{"formula": "ordered Hf0.5Zr0.5Ni5", "sg": "Pmmm", "xc": "r2SCAN meta-GGA", "net spin moment [μ_B/atom]": 0.26}